Ru₇Co (space group #225)
functional: HISS
electronic DOS in a window of about ±0.2 eV centered on the Fermi energy: 0.745 states/eV per atom

VW (space group #38), on the lattice of TiW
functional: LDA
remark: doubtful
electronic DOS in a window of about ±0.2 eV centered on the Fermi energy: 1.094 states/eV per atom

Mo2CuAl (space group I4/mmm), on the lattice of V2CuAl
functional: HSE06
electronic DOS in a window of about ±0.2 eV centered on the Fermi energy: 0.363 states/eV per atom
mean Fermi velocity ⟨vF⟩: 7.334 10⁵ m/s

MoGeSi (space group #44), on the lattice of TiGeSi
functional: BEEF-vdW
electronic DOS in a window of about ±0.2 eV centered on the Fermi energy: 0.376 states/eV per atom
mean Fermi velocity ⟨vF⟩: 4.502 10⁵ m/s

ordered Sn₀.₃₇₅Ge₀.₂₅Si₀.₃₇₅ (space group #156), at 2 GPa
functional: HISS
electronic DOS in a window of about ±0.2 eV centered on the Fermi energy: 0.089 states/eV per atom

Ta₂V₂WCr (space group #99)
functional: HISS
electronic DOS in a window of about ±0.2 eV centered on the Fermi energy: 0.834 states/eV per atom

YNi2Si2 (space group I4/mmm), +2% biaxial strain in the (110) plane
functional: r²SCAN+SOC
electronic DOS in a window of about ±0.2 eV centered on the Fermi energy: 0.627 states/eV per atom
energy relative to the unstrained structure: 8.663 meV/atom
average in-plane stress (tensile positive): 4.521 GPa

ordered InP₀.₂Sb₀.₈ (space group #160), -1.5% biaxial strain in the (0001) plane
functional: r2SCAN
electronic DOS in a window of about ±0.2 eV centered on the Fermi energy: 0.036 states/eV per atom
energy relative to the unstrained structure: 4.662 meV/atom
average in-plane stress (tensile positive): -1.532 GPa

Au₄CuAl (space group #65)
functional: PBEsol
electronic DOS in a window of about ±0.2 eV centered on the Fermi energy: 0.310 states/eV per atom
ħω_p (directional average): 7.740 eV
mean ρ0 × λ over crystal directions: 9.106 10⁻¹⁶ Ω m²

BaSrZn₂SiGa (space group #156), on the lattice of BaSrZn2SiSn
functional: vdW-DF2
electronic DOS in a window of about ±0.2 eV centered on the Fermi energy: 0.741 states/eV per atom

LaCu₄Ga (space group #65)
functional: PBEsol
electronic DOS in a window of about ±0.2 eV centered on the Fermi energy: 0.496 states/eV per atom
GH: 43.29 GPa
modulus of elasticity (Hill average): 114.9 GPa
ħω_p (directional average): 4.892 eV
mean ρ0 × λ over crystal directions: 11.51 10⁻¹⁶ Ω m²
Poisson's ratio (Voigt–Reuss–Hill average): 0.327

Sr2PdGa3 (space group Pmm2)
functional: optB88-vdW
remark: doubtful: it relaxed to a cell whose proportions differ from the given one's by over 8%
electronic DOS in a window of about ±0.2 eV centered on the Fermi energy: 0.625 states/eV per atom

MoCu₃Zn₂ (space group #123)
functional: OFR2
electronic DOS in a window of about ±0.2 eV centered on the Fermi energy: 0.447 states/eV per atom

Ru2Cu (space group I4/mmm)
functional: r²SCAN+SOC
electronic DOS in a window of about ±0.2 eV centered on the Fermi energy: 0.710 states/eV per atom
mean Fermi velocity ⟨vF⟩: 5.119 10⁵ m/s

Ti2InN (space group P63/mmc)
functional: MS2
electronic DOS in a window of about ±0.2 eV centered on the Fermi energy: 0.528 states/eV per atom

NiPt4Al5 (space group P4/mmm)
functional: r2SCAN
electronic DOS in a window of about ±0.2 eV centered on the Fermi energy: 0.340 states/eV per atom

Co4PdPt3 (space group I4/mmm)
functional: LDA
electronic DOS in a window of about ±0.2 eV centered on the Fermi energy: 1.233 states/eV per atom
spin polarisation of the electronic states near the Fermi level: -63.60 %
largest on-site spin moment: 1.797 Bohr magnetons

C54 titanium digermanide (space group #70), -1% biaxial strain in the (001) plane
functional: HSE06
electronic DOS in a window of about ±0.2 eV centered on the Fermi energy: 0.279 states/eV per atom
energy relative to the unstrained structure: 2.051 meV/atom
average in-plane stress (tensile positive): -2.204 GPa

MgSc₃N (space group #221)
functional: HSE06
electronic DOS in a window of about ±0.2 eV centered on the Fermi energy: 0.538 states/eV per atom

W₃VCN (space group #44), -3% biaxial strain in the (010) plane
functional: r2SCAN
electronic DOS in a window of about ±0.2 eV centered on the Fermi energy: 0.363 states/eV per atom
energy relative to the unstrained structure: 55.72 meV/atom
average in-plane stress (tensile positive): -26.87 GPa

HfTaZrSi6 (space group P2), on the lattice of HfTaVSi6
functional: r²SCAN+D3(BJ)
electronic DOS in a window of about ±0.2 eV centered on the Fermi energy: 0.231 states/eV per atom

Ge3STe5 (space group P3m1), on the lattice of Zr3STe5
functional: vdW-DF3-opt2
electronic DOS in a window of about ±0.2 eV centered on the Fermi energy: 0.698 states/eV per atom

LaRh2P2 (space group I4/mmm)
functional: SCAN
electronic DOS in a window of about ±0.2 eV centered on the Fermi energy: 0.690 states/eV per atom

HfZrTi₂N₂ (space group #6)
functional: r2SCAN
electronic DOS in a window of about ±0.2 eV centered on the Fermi energy: 0.440 states/eV per atom
ħω_p (directional average): 3.613 eV
mean ρ0 × λ over crystal directions: 15.12 10⁻¹⁶ Ω m²

NiCu₂ (space group #189)
functional: LDA
electronic DOS in a window of about ±0.2 eV centered on the Fermi energy: 0.635 states/eV per atom

NbO (niobium monoxide) (space group #221), -0.5% uniaxial strain along [111]
functional: r2SCAN
electronic DOS in a window of about ±0.2 eV centered on the Fermi energy: 0.333 states/eV per atom
ħω_p (directional average): 5.348 eV
unscreened plasma energy in the basal plane: 5.325 eV
Drude plasma frequency for light polarized along c: 5.393 eV
mean ρ0 × λ over crystal directions: 11.24 10⁻¹⁶ Ω m²
ab-plane ρ × λ: 11.32 10⁻¹⁶ Ω m²

HfTaMo₂ (space group #123)
functional: HISS+SOC
electronic DOS in a window of about ±0.2 eV centered on the Fermi energy: 0.934 states/eV per atom
mean Fermi velocity ⟨vF⟩: 4.995 10⁵ m/s

V₂Mn (space group #139), -0.5% biaxial strain in the (110) plane
functional: LDA
electronic DOS in a window of about ±0.2 eV centered on the Fermi energy: 0.468 states/eV per atom
mean Fermi velocity ⟨vF⟩: 5.523 10⁵ m/s
energy relative to the unstrained structure: 0.676 meV/atom
average in-plane stress (tensile positive): -1.990 GPa

In2Ga2N3As (space group Pmm2)
functional: HSE03
electronic DOS in a window of about ±0.2 eV centered on the Fermi energy: 0.089 states/eV per atom

HfTiCN (space group #109)
functional: BLYP
electronic DOS in a window of about ±0.2 eV centered on the Fermi energy: 0.308 states/eV per atom

ScRuRh₂B (space group #123)
functional: HSE12+SOC
electronic DOS in a window of about ±0.2 eV centered on the Fermi energy: 0.277 states/eV per atom

V₄GaGeC₂ (space group #187)
functional: r2SCAN
electronic DOS in a window of about ±0.2 eV centered on the Fermi energy: 0.501 states/eV per atom